Simulation summary

Crystal & Symmetry & Functional & Remark & Formation energy referenced to the Fm-3m phases of PbS and PbTe [meV atom⁻¹] \\
\hline
Pb$_{2}$TeS & P4/mmm, tetragonal & B3LYP & doubtful: it includes the strain energy of another functional's geometry & 80.95 \\